Computed values

formula	theory	remark	result
β-Al0.75Ga1.25O3/β-Al0.5Ga1.5O3 heterojunction (substrate: β-Al0.75Ga1.25O3(−201))	a dielectric-dependent hybrid + spin-orbit coupling	this method failed a lab check: barrier for holes	valence band offset of β-Al0.75Ga1.25O3 with respect to β-Al0.5Ga1.5O3 -0.089 eV
LuMg(100) [Pm-3m] on alumina(11-23) [R-3c]	r²SCAN+rVV10 with HSE06 band edges	this method failed a lab check: a barrier's change between two metals on one substrate	n-type Schottky barrier height 3.24 eV; p-type Schottky barrier height 4.96 eV
gold(100) [Fm-3m] deposited on indium monoselenide (0001) [P-6m2]	r²SCAN+rVV10	-	shortest interatomic distance across the interface 2.77 Å; interface dipole potential 0.61 eV
film of scandium oxide (110) [Ia-3] on zirconium trisulfide (001) [P21/m]	r²SCAN+rVV10 with HSE06 band edges	-	valence band offset of Sc2O3 with respect to ZrS3 0.34 eV; conduction band offset of Sc2O3 with respect to ZrS3 4.06 eV